Calculated properties

Formula & Case & Method & Remark & Tensile (+) or compressive (−) surface stress along the cell's 5.18 Å axis [N/m] & Surface stress in the in-plane direction orthogonal to the 5.18 Å edge of the surface cell (positive values tensile) [N/m] & Magnitude of the surface stress f$_{xy}$ (x along the 5.18 Å cell edge) [N/m] \\
\hline
free-standing Hf$_{0.5}$Zr$_{0.5}$O$_{2}$ slab (parent phase: tetragonal P42/nmc, orientation: (100), cation layers: 16) & Miller indices referred to a 3.6 × 3.6 × 5.2 Å cell, alternating Hf and Zr planes, clean surface & r²SCAN+rVV10 & not checked against measurements & -5.34 & 9.25 & 0.08 \\
free-standing HfO$_{2}$ slab (parent phase: monoclinic P21/c, orientation: (100), cation layers: 4) & uncovered surfaces & r²SCAN+rVV10 & not checked against measurements & 0.72 & -0.34 & 0.00 \\